DFT results

According to HSE, the Mo$_{W}$–H$_{i}$ pair in 2H-WS$_2$ (P6$_3$/mmc) (2H polytype, at the measured lattice, charge -1, Cs symmetry, local vibrational mode: the 3rd highest of 4, a bend or wag of H across its bond to S) has a vibrational frequency in the harmonic approximation of 770 cm-1. According to PBEsol (partly with r2SCAN force constants) + T-matrix and Boltzmann transport, the Pd$_{Ga}$ defect in GaN (neutral charge state, spin moment 3 μ$_B$, orientationally averaged) (remark: the same calculation in r2SCAN missed its lab check; leaves out scattering by the defect's spin or reorientation) has a lattice thermal conductivity κ$_L$ (300 K, 1e17 defects/cm³) of 224 W/m·K, a 300 K lattice thermal conductivity at a defect density of 1E18 cm-3 of 220 W/m·K, a phononic thermal conductivity at 300 K with 1 × 10¹⁹ defects per cubic centimetre of 193 W/m·K, a lattice thermal conductivity at 300 K for a defect concentration of 1 × 10²⁰ cm⁻³ of 116 W/m·K and a phonon thermal conductivity at 300 K and a defect density of 1 × 10²¹ cm⁻³ of 46.7 W/m·K. At the r²SCAN level, an O atom (bonded to 4 Zn; 3.86 Å from the defect) at an O vacancy holding one H (charge +1; as H on metal; the missing O was bonded to 1 In, 1 Ga and 2 Zn; nearest metals Zn at 1.8 Å, Zn at 1.9 Å, In at 2.2 Å, Ga at 2.3 Å and Zn at 3.4 Å) in amorphous mixed oxide of indium, gallium and zinc in the atomic proportions 2:1:3 (remark: such values missed their lab check; a learned potential made the glass) shows an electric quadrupole coupling constant C_Q of the O-17 nucleus of 4.17 MHz and an EFG asymmetry parameter η of 0.45. According to r²SCAN, Si-doped AlSb (F-43m, 6.25% of Al sites substituted, 1.1×10²¹ cm⁻³) (periodically arranged neutral impurities, cell dimensions from r2SCAN+rVV10 for the undoped crystal, no spin-orbit interaction) (remark: not checked against measurements; its carriers are neither clearly free nor bound) has a host-core-aligned shift of the valence band maximum (VBM) with doping of -0.046 eV, a spectral weight P$_{Km}$(k) of the valence band edge state of 99 % and a Si character of the VBM of 0.7 %. At the r²SCAN level, the Ru$_{Ga}$ defect in GaP (charge state +1) shows an onsite force constant Φ$_{ii}$ of the ruthenium atom along any direction of 19.0 eV/Å². At the r²SCAN level, an In atom (with a share of the trapped electrons; neighbours O at 2.02, 2.16 and 2.29 Å; nearest metal In at 2.89 Å; 2.79 Å from the defect) at interstitial H (charge -1; as a hydroxyl; nearest metals Zn at 2.6 Å, In at 2.6 Å, In at 2.7 Å, In at 2.8 Å and In at 2.8 Å) in non-crystalline In-Zn oxide of metal composition In:Zn = 5:1 (remark: such values missed their lab check, which had only other elements; a learned potential made the glass; it may ionize in a larger cell; metals trap two of the electrons, and in HSE06 such forms are almost never as stable as charge +1; includes a lasting rearrangement of the glass) shows a ¹¹⁵In C_Q of -418 MHz and an EFG asymmetry parameter η of 0.78. At the r2SCAN with HSE06 band edges + a polaron self-interaction correction level, a Gd substitutional on Ge in α-quartz germanium oxide (P3<sub>1</sub>21, #152) (remark: this method missed its lab check on levels) shows a ZPL (e⁻ capture at q = 0) of 3.06 eV, a relaxation energy for electron capture in charge state 0 of 1.21 eV, an average phonon energy for electron capture in charge state 0 of 55 meV, a lower-bound Huang-Rhys factor for capture of an electron by the defect with charge 0 of 21.7, a classical electron capture barrier for charge state 0 of 0.71 eV and a photoluminescence linewidth at 300 K for recombination of a conduction-band electron with the defect in charge state 0 of 0.68 eV. According to optB88-vdW//rev-vdW-DF2, CH$_3$CHCH adsorbed on the Si-terminated CoSi$_2$(111) surface precovered with 16.1 Si atoms/nm² (supercell area of 1.12 nm²) (remark: the same calculation in rev-vdW-DF2 missed its lab check on clean surfaces) has a formation energy referenced to gas-phase CH$_4$ and H$_2$ of 2.22 eV and an adsorption energy penalty vs. the clean surface (positive = weaker binding) of -0.02 eV. At the r2SCAN with semicore states level, an O atom (bonded to 4 In at 2.07 to 2.38 Å) in non-crystalline In-Ga oxide of metal composition In:Ga = 1:1 (pristine, quenched model 5) (remark: such values missed their lab check; a learned potential made the glass) shows an electric quadrupole coupling constant C_Q of the O-17 nucleus of -2.14 MHz. At the rev-vdW-DF2 level, the reaction Si2Cl6* → 2 SiCl3* on Si-terminated IrSi(011) (axes b < a < c) precovered with 7.6 Cl per nm² (1.57 nm² cell) (remark: this method missed its lab check on clean surfaces' barriers; the layer rearranges into a higher form than its reference, and a lower one may exist; only an estimate, as no saddle converged; the clean surface's value is doubtful; it binds differently on the clean surface) shows a difference in gas-referenced transition-state energy between the covered and clean surfaces (covered − clean) of 2.69 eV. According to r2SCAN+rVV10, a 5-atom gold cluster supported on β-Si$_3$N$_4$(10$\bar{1}$0) bearing 4.5 NH$_2$ and 4.5 NH per square nanometre (most stable structure located, not reacted with the substrate) (remark: this method missed its lab check) has a formation energy per atom relative to the bulk metal of 1.19 eV, a cohesive energy per atom of the adsorbed cluster, including its bonding to the surface, vs. free atoms (positive = bound) of 2.63 eV and a fragmentation energy into adsorbed clusters of 3 and 2 atoms of 0.24 eV. At the optB88-vdW//rev-vdW-DF2 level, AlH(CH3)2 adsorbed on Al-terminated γ-TiAl(110) precovered with 3.7 CH3CH(CH3)O per nm² (1.37 nm² cell) (remark: the same calculation in rev-vdW-DF2 missed its lab check on clean surfaces; an adsorbed state may be short-lived; the search may have missed a lower arrangement of the layer) shows an adsorption energy, with more negative values meaning stronger binding of -1.58 eV. According to HSE, an Al vacancy near the interface of SiO$_2$ on the polar faces of Al$_{0.25}$Ga$_{0.75}$N (site 3.1 Å inside Al$_{0.25}$Ga$_{0.75}$N from interface 1, where the metal face (0001) of Al$_{0.25}$Ga$_{0.75}$N meets SiO$_2$, with 4 N nearest neighbours) (remark: one site in one model; this method missed its lab check) has an A$_{iso}$(14N) of the atom with the highest spin population, q = 0 of 10.4 MHz. At the PBEsol ΔSCF on r2SCAN+rVV10 geometries level, a Si atom (in C4H12NSi; bonded to 2 H and N, and to N of the surface) of the adsorbed product of the step SiH2(NHtBu)2 → SiH2(NHtBu)* + NHtBu* on bare TiN(100) (coverage 0.86 per nm²) (remark: its lab check passed, but had no case like this; the program warned about the relaxation's electronic state; the product may have lower forms; the hole is probably overscreened in this small cell) shows a Si 2p3/2 core-level binding energy relative to E$_F$ (calibrated against one experimental peak) of 101.89 eV. According to rev-vdW-DF2, the reaction SiH2I2* → SiHI2* + H* on Ni/Si-terminated NiSi(111) precovered with 8.6 CO per nm² (1.16 nm² cell) (remark: this method missed its lab check on clean surfaces' barriers; the surface itself rearranges; it may split as it lands; the layer rearranges into a higher form than its reference, and a lower one may exist; the barrier may be too low, as DFT didn't follow the whole path) has an E$_a$ from the adsorbed reactant of 1.89 eV. At the GGA-PBEsol level, the band of the skeletal bend at N bonded to two C, Ru and Ti (mixed with the Ti-N stretch of N bonded to two C, Ru and Ti; the higher in wavenumber of 2 such; one mode per cell) at the reacting site after the step Ti(NMe2)4 → Ti(NMe2)3* + NMe2* on Ru(0001) surface with a (2×2) overlayer of O in hcp hollows at 0.25 ML coverage (1.0 nm² surface cell) (remark: such values missed their lab check in r2SCAN+rVV10; the product may have lower forms) shows a vibrational frequency in the harmonic approximation of 490 cm-1.